At the r2SCAN+D4 level, rhombohedral MgCd3SeTe3 in R3m, #160 shows a V/N of 33 Å³/atom. At the PET-OMAD-S (machine-learned potential) level, tetragonal Ca2OTe in P4/nmm, #129 shows a C11 of 78.69 GPa, a C12 of 80.57 GPa, a C13 of 16.48 GPa, a C33 of 102.0 GPa and a C44 of 19.57 GPa. Measurements on unstrained MnB2 (P6/mmm) find a saturation moment per atom of 0.19 μB (per Mn atom, corrected for Mn3B4 impurity). According to PBEsol, AlB2-type manganese diboride ([0001], [11-20] shear strain component = +1.12%) has a net magnetic moment μ of 0.0 Bohr magnetons per atom. According to MACE-MPA-0 (machine-learned potential), tetragonal WPtNi2 in I-4m2, #119 has a C44 of 134.7 GPa, a Hill-averaged Poisson ratio of 0.334, an isotropic aggregate VP of 5.142 km/s, a transverse elastic wave velocity in the polycrystal of 2.568 km/s and a Debye temperature (elastic) of 362.3 K. According to SCAN+rVV10, cubic ZrTiZn4 in F-43m, #216 has a density of states within about 0.2 eV of the Fermi energy of 0.401 states/eV per atom, a spin polarization near EF of 9.70 % and a largest local spin magnetic moment μ_spin of 1.259 Bohr magnetons. In experiments on Ge2N2O (phase not stated), the refractive index is 1.8 (film, GeO2 layer nitrided by long ammonia anneal). According to LDA, orthorhombic Ge2N2O in Cmc2_1, #36 (under biaxial strain of +1.6% in the (001) plane) has an average electronic part of the relative permittivity of 4.091 and a mean long-wavelength refractive index of 2.023. At the PBEsol level, Ga4N2PAs in R3m (remark: without LO-TO splitting) shows a highest optical phonon frequency at Γ of 606 cm⁻¹. At the r2SCAN+SOC level, tetragonal Cs2GaF5 in P4/mmm, #123 shows a computed Eg^dir of 6.641 eV.